Calculated properties

HSE06+D3 gives Cu2VTe2 in I-42d a net moment of 0.00 μB per atom.
r2SCAN+rVV10 predicts that rhombohedral BaSrBiI in #160 has a net moment of 0.00 μB per atom.
r2SCAN+U gives triclinic MnPdPt<sub>2</sub>O<sub>6</sub> in #1 a net moment of 0.50 μB per atom.
DFT (r2SCAN) gives orthorhombic AgGaS<sub>2</sub> in #26 a net moment of 0.00 μB per atom.
DFT (r2SCAN) gives tetragonal SiP in #84 a net moment of 0.00 μB per atom.
DFT (r2SCAN) gives Na3(CN2)(N3) in Cm a net moment of 0.00 μB per atom.
DFT (r2SCAN) predicts that triclinic Ba<sub>3</sub>TeO<sub>6</sub> in #2 has a net moment of 0.00 μB per atom.
DFT (r2SCAN) gives cubic Pr<sub>2</sub>Ni<sub>2</sub>O<sub>7</sub> in #227 (remark: 4f moments left out) a net moment of 0.00 μB per atom.